A surface Pt atom (bonded to 9 Pt, and to C of the adsorbate; 1.0 Å below the adsorbate-free surface's top heavy atom; one of 2 alike) beside the adsorbed product of the step Ru(dmbd)(CO)3 → C9H9O3Ru* + H* (Ru(dmbd)(CO)3 dissociates at a C-H bond of one of the diene's methyls; dmbd = 2,3-dimethylbutadiene) on Pt(111) slab with a p(2×2) array of O adatoms in threefold fcc positions (¼ monolayer) (surface coverage 0.94 nm⁻²) was studied in r2SCAN ΔSCF on r2SCAN+rVV10 geometries (remark: its lab check passed, but had no case like this; the program warned about the relaxation's electronic state; the product may have lower forms), where its Pt 4f7/2 core-level binding energy (CLBE, Fermi-level reference, aligned to one measured peak) equals 71.33 eV, its XPS chemical shift of Pt 4f7/2 from the substrate component equals 0.27 eV, its initial-state contribution to the substrate-referenced platinum 4f7/2 binding-energy shift equals -0.20 eV and its final-state contribution to the Pt 4f7/2 core-level shift relative to the substrate peak equals 0.47 eV.